First-principles data

rock-salt BaS [Fm-3m], (110) surface, 8.9 Å film / DFT (PBE) / electron affinity 1.5 eV [experiment: BaS (cubic, Fm-3m): electron affinity = 0.84 eV (800 K)]
Al2BP3 [I-4m2], (100) surface, 7.2 Å film / PBE+D3 / electron affinity 5.0 eV
La2O6ScY [Cm], (010) surface, 7.5 Å thick layer / DFT (LDA) / electron affinity 1.5 eV
AsGa2P, film with its surfaces parallel to the (100) planes, approximately 8 Å in thickness, {11-20}-oriented with respect to the parent hexagonal axes / TPSS / electron affinity 3.7 eV
rutile-type ZrO2 [P42/mnm], (100) surface, 12.3 Å film / DFT (PBE) / electron affinity 3.8 eV [experiment: ZrO2 (phase not stated): electron affinity = 2.5 eV]
zinc-blende indium antimonide, (110) surface, 13.8 Å thick layer / optB88-vdW / electron affinity 4.1 eV [experiment: electron affinity = 4.59 eV (single crystal, (110) face, photoelectric threshold minus gap)]
Ge3MgO6Sn2, 2D sheet / DFT (PBE) (remark: doubtful) / electron affinity 2.7 eV
4H-tin disulfide, 2D sheet, 3-layer slab / revPBE+D3(BJ) (remark: doubtful) / electron affinity 5.6 eV [experiment: SnS2 (P-3m1): electron affinity = 4.2 eV]
CuO2Zn, film with its surfaces parallel to the (110) planes, thickness ≈ 8 Å, indexed as {110} in the underlying tetragonal cell / DFT (PBEsol) / electron affinity 4.7 eV
BaBiClO2 [Cmcm], (100) surface, 5.8 Å thick layer / r²SCAN+D3(BJ) / electron affinity 3.3 eV
tin diselenide (SnSe2), neutral Sn-site vacancy in a sheet, 36-atom simulation cell, biaxially strained in-plane by +0.5% / hybrid DFT (HSE06) / electron affinity 5.2 eV
Zn2STe [R3m], (11-20) surface, 8.2 Å film / DFT (PBE) / electron affinity 3.7 eV